Simulation summary

initially adsorbate-free p(2×2) buckled-dimer Si₀.₅Ge₀.₅(100), bearing 6.5 adsorbed HF per nm², 1.23 nm² cell; r2SCAN+rVV10 (remark: a rebuilt layer, which a real surface needn't reach; from a provisional projection; one random arrangement of the alloy); modified-surface average ICOHP of uncleaved back bonds to germanium and silicon, for surface silicon bound to 1 of the introduced hydrogen atoms -5.48 eV